{"compound": "Tl2HSBr", "system": "(100) film, about 12 Å thick (on the ordered crystal's own axes), with In for the outermost Tl", "method": "HSEsol", "computed smallest direct gap [eV]": 2.386}
{"compound": "monoclinic GePt2Si2(010) surface", "space_group": "P2_1/m", "system": "d_slab = 7.2 Å", "method": "r²SCAN", "density of states within about 0.2 eV of the Fermi level [states/eV per atom]": 0.512}
{"compound": "GaAl3BAs5", "space_group": "R3m", "system": "(11-20) surface, 7.8 Å film", "method": "GGA-PBEsol", "surface energy [J/m2]": 0.64}
{"compound": "tetragonal CuFeHf2(110) surface", "space_group": "P4/mmm", "system": "d_slab = 4.4 Å", "method": "HSE12", "remark": "doubtful: it includes the strain energy of another functional's geometry", "surface energy [J/m2]": 1.78}